* Ni (nickel) [Fm-3m, cubic], sheared along [110] on (001), cell otherwise free to relax: DFT (PBEsol) G (small strain) 151 GPa
* CoFe (equiatomic cobalt-iron) [Pm-3m, cubic], sheared along [-1-11] on (112), cell otherwise free to relax: DFT (PBEsol) G (small strain) 72 GPa
* Al$_3$Sc (scandium trialuminide) [Pm-3m, cubic], L1₂, sheared along [110] on (001), normal and other shear stresses relaxed: r2SCAN meta-GGA G (small strain) 87 GPa